Calculated properties

* Al7GaTe2Se2S4, sheet: GGA-PBE energy of mixing from Al4TeSeS2 and Ga4TeSeS2 as such sheets -9.975 meV/atom